First-principles data

formula	case	method	remark	off-normal tilt of the molecular chains [°]
pristine α-Al2O3(0001)	ordered monolayer of the phosphonic acid C18H39O3P (R-PO(OH)2 → RPO3H* + H*, R = octadecyl, H* on a surface anion), areal density 5.11 nm⁻², 1-molecule supercell	rev-vdW-DF2	this kind of calculation missed its lab check; such tilts were far too large; protons moved, so the layer isn't quite the equation's product; includes a rearrangement of the surface	30